Computed values

Q: What does r²SCAN give for an O vacancy (charge +1; the missing O was bonded to 1 Ga and 3 Zn; nearest metals Ga at 1.9 Å, Zn at 2.2 Å, Zn at 2.3 Å, Zn at 2.5 Å and Zn at 3.5 Å) in amorphous gallium-zinc oxide (1:2 Ga:Zn) (remark: not checked against measurements; a learned potential made the glass; it may ionize in a larger cell; this form is never the stable one in HSE06)?
A: The standard deviation of the whole ESR pattern from In, Ga and H hyperfine splittings is 101.2 mT, the standard deviation of the whole ESR pattern from In, Ga and H hyperfine splittings (without the nucleus that adds most) is 1.5 mT and the participation ratio of the spin (as a share of a cell of about 160 atoms) is 0.039.

Q: What does r²SCAN give for an O atom (bonded to 1 Ga and 2 Zn; 2.69 Å from the defect) at interstitial H (charge -1; as H on metal; nearest metals Zn at 1.6 Å, Zn at 1.7 Å, Zn at 2.5 Å, Zn at 2.9 Å and Zn at 3.1 Å) in underdense amorphous InGaZnO₄ of density 5.53 g/cm³ (remark: such values missed their lab check; a learned potential made the glass; usually not the lowest form at this charge; includes a lasting rearrangement of the glass; the sign means little, as η is near 1)?
A: The quadrupole coupling C_Q of ¹⁷O is 4.64 MHz and the field-gradient asymmetry η is 0.98.

Q: What does PBEsol give for wurtzite Al0.67Sc0.33N with Ga on 8.33% of the cation sites ((0001) film at 0% biaxial strain, one quasi-random Al28Sc16Ga4N48 cell) (remark: the same calculation in r2SCAN+rVV10 missed its lab check)?
A: The electromechanical coupling kt² is 22.2 %.

Q: What does optB88-vdW//rev-vdW-DF2 give for the elementary step *Al(CH₃CH(CH₂)CH₃)Cl → *Al(CH₃CH(CH₂)CH₃) + *Cl on the Al termination of γ-TiAl(110) (remark: the same calculation in rev-vdW-DF2 missed its lab check)?
A: The activation barrier from the adsorbed reactant is 0.15 eV.

Q: What does r2SCAN on r2SCAN+rVV10 geometries give for a surface Si atom (bonded to 2 O and C, and to F of the adsorbate; 1.9 Å below the adsorbate-free surface's top heavy atom) beside reacted F2 (split into F (on Si) and CH3F (with CH3 from the slab, with no bond to the surface)) on amorphous SiO₂ surface with Si-CH₃ species at an areal density of 4.1 nm⁻² (coverage 0.69 per nm²) (remark: one small patch, and a learned potential made the glass; other products may be lower)?
A: The Bader charge of Si (ground state) is 3.13 e and the Bader charge of Si (with the core hole, counting its charge) is 3.05 e.

Q: What does HSE06 give for wurtzite Al0.67Sc0.33N with Mg on 2.08% of the cation sites and O on 2.08% of the anion sites (stress-free, one quasi-random Al31Sc16MgN47O cell) (remark: not checked against measurements)?
A: The lattice constant a is 3.268 Å and the lattice constant c is 4.990 Å.

Q: What does HSE06 + transition-state theory with r2SCAN prefactors give for H interstitial in amorphous In-Ga-Zn-O (In:Ga:Zn = 1:2:1) (171-atom sample no. 5) (remark: a learned potential made the glass; the activation energy is too high, to judge by measurements; the highest saddle's energy is only estimated)?
A: The log10 of the defect's diffusivity in cm²/s (charge +1, at 100 °C) is -16.6, the log10 of the defect's diffusivity in cm²/s (charge +1, at 200 °C) is -13.4, the log10 of the defect's diffusivity in cm²/s (charge +1, at 300 °C) is -11.4 and the log10 of the defect's diffusivity in cm²/s (charge +1, at 400 °C) is -10.0.

Q: What does ωB97M-V/C-PCM//B3LYP-D4 give for the aqueous cleavage of the B-N bond of B(OH)2-NHB(NH2)2 (a cluster model of boron nitride) by water (3 further explicit waters, in pure water, associative path) (remark: this method missed its lab check)?
A: The Gibbs energy barrier at 25 °C (largest rise from the reactants or any minimum reached first) is 96.0 kJ/mol and the log10 of the Eyring rate per bond in s⁻¹ (25 °C, in pure water) is -4.0.

Q: What does r2SCAN ΔSCF on r2SCAN+rVV10 geometries give for a Cl atom (bonded to Zr, and to Hf of the surface; one of 2 alike) of intact adsorbed ZrCl4 on hydroxylated monoclinic HfO2(-111), with 2.3 terminal OH and 2.3 bridging OH per nm² (coverage 0.76 per nm²) (remark: not checked against measurements; at best metastable, as a reacted form is lower; a bond of the surface opens)?
A: The core-level Cl 2p3/2 binding-energy shift (relative to Cl bonded to Zr in gaseous ZrCl4) is -2.31 eV, the initial-state part of the Cl 2p3/2 shift (relative to Cl bonded to Zr in gaseous ZrCl4) is -1.07 eV and the final-state (screening) part of the Cl 2p3/2 shift (relative to Cl bonded to Zr in gaseous ZrCl4) is -1.24 eV.

Task: estimate the RPBE//rev-vdW-DF2 result for Cu(hfac)2 adsorbed on Al-terminated θ-CuAl2(001) (hfac: hexafluoroacetylacetonate) (remark: the same calculation in rev-vdW-DF2 missed its lab check on binding energies).
Answer: harmonic free energy of adsorption at 10 Pa (200 °C) -1.76 eV, harmonic free energy of adsorption at 10 Pa (300 °C) -1.43 eV and harmonic free energy of adsorption at 10 Pa (400 °C) -1.10 eV

Task: estimate the ωB97X-D3(BJ) result for gaseous GaHMeCl⁺ (doublet, cation of: chlorohydrido(methyl)gallium).
Answer: Ga-H distance (center to ligand) 1.528 Å, Ga-C distance 2.294 Å, Ga-Cl distance 2.054 Å, C-Ga-Cl angle 103 degrees, C-Ga-H angle 105 degrees and Cl-Ga-H angle 152 degrees

Task: estimate the r2SCAN+rVV10 result for the band of the N-C stretch of CH3 bonded to N (mixed with the C-C stretch of CH3 bonded to C; skeletal bend at Hf bonded to Ge and three N; the lower in wavenumber of 2 such; 3 modes per cell) at the reacting site after the step Ge-H* + Hf(NEtMe)4 → Ge-Hf(NEtMe)3* + HNEtMe on H/Ge(100)-(2×1) at 1 ML coverage (one H on each dimerized Ge) (1.3 nm² cell) (remark: the product may have lower forms).
Answer: harmonic wavenumber (intensity-weighted mean) 1017 cm-1

Task: estimate the LDA result for wurtzite AlN doped with 16.7% Nd on the cation sites (stress-free, one quasi-random Al40Nd8N48 cell).
Answer: longitudinal sound speed along c at open circuit 8.54 km/s

Q: What does rev-vdW-DF2//r2SCAN+rVV10 give for the reaction BuCHCH2 → C6H11* + H* (by C-H scission, with the H going to the surface's N; BuCHCH2 = 1-hexene) on clean TiN(100) surface (1.16 nm² cell) (remark: r2SCAN+rVV10 missed its lab check on barriers; crowded by its periodic images)?
A: The activation barrier (from the adsorbed state) is 1.15 eV.

Task: estimate the PBE0-D3(BJ)/SMD//B3LYP-D4 with no outer waters and a literature proton hydration energy result for the aqueous [MnF₂(H₂O)₄]⁺/[MnF₂(H₂O)₄] redox couple (remark: the same calculation in ωB97M-V/SMD missed its lab check; the method's mean absolute error on like measurements is 0.38 V).
Answer: standard reduction potential vs SHE 0.63 V

Q: What does B2GP-PLYP-D3(BJ)//ωB97X-D3(BJ) give for the gas-phase dissociative electron attachment e⁻ + RuH2(CO)3 → RuH2(CO)2⁻ + CO (remark: not checked against measurements)?
A: The thermochemical threshold energy at 0 K is 0.14 eV.

Task: estimate the r²SCAN result for cubic SiC (3C, F-43m) with 3.7% of the silicon atoms replaced by tellurium (1.8×10²¹ cm⁻³) (periodic array of neutral dopants, at the undoped r2SCAN lattice, site symmetry -43m) (remark: not checked against measurements; another form is close in energy, and other methods may prefer it).
Answer: mean nearest-neighbor distance of Te 2.049 Å, displacement of Te from the lattice site 0.00 Å, mean nearest-neighbor distance of the replaced atom in the undoped host 1.887 Å, mean linear lattice strain if the cell were freed 0.508 %, linear lattice strain per dopant density 2.84 Å³ and theoretical change in the band gap from the dopants' lattice strain alone 0.010 eV

Q: What does r2SCAN-D4//ωB97X-D3(BJ) give for the gas-phase dissociation Co(CO)(NO)(N2) → Co(NO)(N2) + CO (remark: not checked against measurements)?
A: The bond dissociation energy at 0 K is 1.91 eV.

Q: What does rev-vdW-DF2 give for a single titanium adatom on the clean (100) surface of silicon with a p(2×2) buckled-dimer reconstruction (remark: the same calculation in r2SCAN+rVV10 missed its lab check on barriers; assumes that the spin changes freely along the path)?
A: The hopping diffusion barrier in the easiest direction is 1.569 eV.

Q: What does ωB97M-V//ωB97X-D3(BJ) give for the gas-phase reaction CClBrI⁻ → CClBr⁻ + I (remark: not checked against measurements)?
A: The dissociation energy at 0 K is 2.09 eV.

Q: What does r2SCAN on HSE06 geometries give for a complex of a Ge atom occupying an Al lattice site and the Al vacancy (Ge_Al–V_Al) in alpha-Al₂O₃ (charge +1, spin 3/2, about C3 symmetry, nucleus: Al with 6 O at 1.79 to 2.04 Å, 1.94 Å from the atom with the most spin, mean of 3 alike) (remark: a state with opposed spins is lower; the ground state is unsure; the isotropic part lacks core polarization)?
A: The isotropic ²⁷Al hyperfine coupling a is -5.37 MHz and the axial ²⁷Al hyperfine coupling b (A∥ = a + 2b) is 0.39 MHz.

Task: estimate the PBEsol result for gamma-MgAgSb (r2SCAN structure) (remark: without dispersion, so weakly bound layers or chains may lie too far apart).
Answer: product ρλ of resistivity and mean free path (constant mean free path) 36.7 ×10⁻¹⁶ Ω m²

Q: What does B2GP-PLYP-D3(BJ)//ωB97X-D3(BJ) give for the gas-phase dissociative electron attachment e⁻ + SnHEt → SnH + C2H5⁻ (remark: not checked against measurements)?
A: The thermochemical threshold energy at 0 K is 2.44 eV.

Task: estimate the r²SCAN result for an O atom (bonded to 2 Ga and 2 Zn at 1.89 to 2.06 Å) in a-In–Ga–Zn–O with cation ratio In:Ga:Zn = 2:1:1 (defect-free, quenched sample 3) (remark: such values missed their lab check; a learned potential made the glass; the sign means little, as η is near 1).
Answer: quadrupole coupling C_Q of ¹⁷O -2.09 MHz and field-gradient asymmetry η 0.91

Q: What does r2SCAN+rVV10 give for Ge-doped polar orthorhombic Hf₀.₅Zr₀.₅O₂ (Pca2₁) with Ge on 6.25% of cation sites ((111) film at -1% biaxial strain, one quasi-random Hf15Zr15Ge2O64 cell)?
A: The density is 8.193 g/cm³ and the effective polar phonon frequency is 303 cm-1.

Q: What does transition-state theory on RPBE with r2SCAN+rVV10's prefactor give for a Co adatom on Cu(110) (remark: the same calculation in r2SCAN+rVV10 missed its lab check on barriers; the prefactor is assumed, and may be tenfold off)?
A: The rate per path of exchange with a surface atom (25 °C) is 2.1e+08 s⁻¹, the rate per path of exchange with a surface atom (100 °C) is 1.5e+09 s⁻¹, the rate per path of exchange with a surface atom (250 °C) is 1.5e+10 s⁻¹ and the rate per path of exchange with a surface atom (400 °C) is 5.2e+10 s⁻¹.

Task: estimate the r²SCAN result for V_O defect in a stack of m-ZrO₂(010) sandwiched between TiN(001) electrodes, with added O at an areal density of 5.5 nm⁻² (9.4 Å from the electrode's outer plane at interface 2, in the monoclinic ZrO2, at a site bonded to 3 Zr, 9.2×10¹³ per cm²) (remark: one site in one model; a lone defect's would differ; not checked against measurements).
Answer: formation energy at the electrode's Fermi level (against O2 molecules) 5.93 eV, scavenging energy to move this site's O into the electrode (negative if favourable) (on an inner site of the electrode's N, which is pushed towards the interface or into it) 5.06 eV, scavenging energy to move this site's O into the electrode (negative if favourable) (in a vacancy of N that the electrode already has) 1.07 eV and energy to move this site's O to the nearer interface (negative if favourable) 4.06 eV

Task: estimate the ωB97M-V/SMD//B3LYP-D4 result for the aqueous cleavage of the Ge-Ge bond of GeH2F-GeH3 (a cluster model of germanium) by HF2⁻ (3 further explicit waters, etchant at 1 mol/L, an alternative to the lowest path found, direct path with no adduct) (remark: this method missed its lab check; ωB97M-V's barriers for Ge and SiGe are far above those from measured etch rates).
Answer: Gibbs energy barrier at 25 °C (largest rise from the reactants or any minimum reached first) 133.5 kJ/mol

Q: What does r2SCAN with HSE06 band edges give for Er on Al's site in GaAl3P4 (P-43m) (an ordered alloy, with the pure elements as reservoirs) (remark: the guest's 4f shell is frozen; not checked against measurements)?
A: The formation energy with Fermi level in mid gap is 0.06 eV and the most stable charge with Fermi level in mid gap is 0.00 e.

Task: estimate the r2SCAN with semicore states result for an In atom (bonded to 6 O at 2.09 to 2.34 Å) in amorphous indium-gallium oxide (1:1 In:Ga) (defect-free, quenched sample 3) (remark: such values missed their lab check, which had only other elements; a learned potential made the glass).
Answer: quadrupole coupling C_Q of ¹¹⁵In -216 MHz

Task: estimate the PBEsol on HSE06 geometries result for an O vacancy with added NH (charge 0; 1.2 Å into the amorphous InGaZn4O7 from the interface; nearest its centre are H at 0.5 Å, N at 0.5 Å and Ga at 2.0 Å) in a stack of all-amorphous HfO₂-on-InGaZn₄O₇ stack (remark: atoms' shifts narrowly missed their lab check; one small model of the interface).
Answer: initial-state Zn 2p binding-energy shift caused by the defect (one atom 3.5 Å from the defect's centre) -0.01 eV and initial-state O 1s binding-energy shift caused by the defect (one atom 3.7 Å from the defect's centre) 0.05 eV

Task: estimate the rev-vdW-DF2 result for SiH₃N(CH₃)₂ adspecies on the Si termination of tetragonal WSi₂(112).
Answer: zero-point energy change on adsorption 0.06 eV, net Bader charge on the adsorbate -0.05 e, work function change on adsorption (one adsorbate per 1.24 nm²) -1.01 eV and highest harmonic wavenumber of the adsorbate 3030 cm-1